{"compound": "VAuGa", "space_group": "P4/nmm", "method": "DFT (r2SCAN)", "quadrupole coupling size (Ga) [MHz]": 11.5, "highest NQR line (Ga) [MHz]": 5.74}
{"compound": "Rb2ReI2Br4", "space_group": "I4/m, #87", "method": "r2SCAN+rVV10", "quadrupole coupling size (Re) [MHz]": 260, "highest NQR line (Re) [MHz]": 78.0, "field gradient Vzz (I) [×10²¹ V/m²]": 48.7, "field gradient's asymmetry (I)": 0.00, "quadrupole coupling size (I) [MHz]": 810, "highest NQR line (I) [MHz]": 243}
{"compound": "La2NiPt6Ge", "space_group": "C2/m, #12", "method": "DFT (r2SCAN)", "quadrupole coupling size (Ni) [MHz]": 9.77, "highest NQR line (Ni) [MHz]": 5.16, "field gradient Vzz (Ge) [×10²¹ V/m²]": -9.39, "field gradient's asymmetry (Ge)": 0.07, "quadrupole coupling size (Ge) [MHz]": 44.5, "highest NQR line (Ge) [MHz]": 7.42}
{"compound": "Gd2Cu2O2TeS", "space_group": "P4mm", "method": "DFT (r2SCAN)", "quadrupole coupling size (O) [MHz]": 0.434, "highest NQR line (O) [MHz]": 0.117, "field gradient Vzz (Te) [×10²¹ V/m²]": 16.8, "field gradient's asymmetry (Te)": 0.00, "field gradient Vzz (S) [×10²¹ V/m²]": -3.20, "field gradient's asymmetry (S)": 0.00}
{"compound": "C18H32MnN2O8P2", "space_group": "P-1, #2", "method": "r2SCAN+rVV10", "quadrupole coupling size (Mn) [MHz]": 21.6, "highest NQR line (Mn) [MHz]": 6.26, "field gradient Vzz (P) [×10²¹ V/m²]": 5.06, "field gradient's asymmetry (P)": 0.28}
{"compound": "RuBi4I2", "space_group": "I4/m", "method": "r2SCAN+rVV10", "quadrupole coupling size (I) [MHz]": 550, "highest NQR line (I) [MHz]": 156}
{"compound": "CsLi2As", "space_group": "Pmmn", "method": "r2SCAN+rVV10", "quadrupole coupling size (Li) [MHz]": 0.299, "highest NQR line (Li) [MHz]": 0.150, "field gradient Vzz (As) [×10²¹ V/m²]": 5.46, "field gradient's asymmetry (As)": 0.47, "quadrupole coupling size (As) [MHz]": 41.1, "highest NQR line (As) [MHz]": 21.3}
{"compound": "Rb2Sc2HfTe6", "space_group": "C2/m, #12", "method": "r2SCAN+rVV10", "quadrupole coupling size (Sc) [MHz]": 3.64, "highest NQR line (Sc) [MHz]": 0.778, "field gradient Vzz (Hf) [×10²¹ V/m²]": -3.56, "field gradient's asymmetry (Hf)": 0.38, "quadrupole coupling size (Hf) [MHz]": 290, "highest NQR line (Hf) [MHz]": 61.3}